* Sb2TeSe2 (space group R-3m): r²SCAN+D4 modulus of rigidity 20 GPa, Young's modulus E 49 GPa
* Zr4CuO2 (space group Cmcm): DFT-PBEsol modulus of rigidity 80 GPa, Young's modulus E 208 GPa